DFT results

Ta₄VGe₃B (space group Cmcm) / GGA-PBE / density: 12.30 g/cm³ / cohesive energy: 6.56 eV/atom / states at Fermi level: 0.55 per eV per atom
Na2TcF6 (space group P42/mnm) / r²SCAN / density: 3.41 g/cm³ / energy above competing phases: -94 meV/atom / cohesive energy: 4.32 eV/atom